Formula; Space group; Method; Remark; net magnetization [μ_B/atom]
ZnZrN2; P21/c; DFT (PBE); -; 0.0
CaScMoO4; P4122; r2SCAN+U; -; 0.0
intermetallic YPt; Pm-3m, No. 221; DFT (PBE); -; 0.0
potassium lutetium lead fluoride (K2Lu2Pb2F); I4/mmm, No. 139; DFT (r2SCAN); -; 0.1
intermetallic SmIr; Pm-3m, No. 221; DFT (PBE); 4f moments left out; 0.0
GeNBr; C2; r2SCAN+rVV10; -; 0.0
rubidium hexatitanate (Rb2Ti6O13); C2/m, No. 12; hybrid DFT (HSE06); -; 0.0
ThBeC; Cmcm; rev-vdW-DF2; -; 0.0
Sm2Te2S; Ibam, No. 72; DFT (PBE); 4f moments left out; 0.0
KB3O4F2; P21, No. 4; DFT (PBE); -; 0.0
SrAuBi; F-43m; DFT (r2SCAN); -; 0.0
hafnium palladium phosphide (HfPdP); Pnma, No. 62; DFT (r2SCAN); -; 0.0
HfOCl2F; P42/mmc, No. 131; DFT (r2SCAN); -; 0.2
VO(PO4)·H2O; P21, No. 4; r2SCAN+D4; -; 0.0
gold tantalum chloride (AuTaCl7); P1, No. 1; r2SCAN+D4; -; 0.0
Li2Cr3SbO8; P4332, No. 212; r2SCAN+U; the magnetic order is undecided; 0.2